crystal  symmetry  system  functional  remark  calculated highest occupied to lowest unoccupied eigenvalue gap [eV]
In6P5Sb  Pm  Zn substituting for In (site 6 of 6), 1 in 12  TPSS  -  0.000
IrCo3Si4  R3  Ge substituting for Si (next to 6 Co, 1 Ir and 6 Si), 25% Ge  HSE  doubtful: the step to a band edge, which was taken from another method's bands, may not hold here  0.000